DFT results

Compound & Space group & Case & Method & Net spin on the atom (in its Voronoi cell) [electrons] \\
\hline
4H-SiC & - & iridium at an interstitial site, 4H polytype, charge 0, spin 1/2, about C1 symmetry, nucleus: Si with 4 C at 1.80 to 1.89 Å, 5.38 Å from the atom with the most spin & DD-PBE0 on HSE06 geometries & 0.006 \\
HfZrO4 & Pc & Ga on Hf's site next to W on Hf's site, polar orthorhombic phase, Hf and Zr in alternate (001) planes, charge -1, spin 1, about C1 symmetry, nucleus: W with 7 O at 1.99 to 2.30 Å, part of the defect and with the most spin & DD-PBE0 on HSE06 geometries & 1.493 \\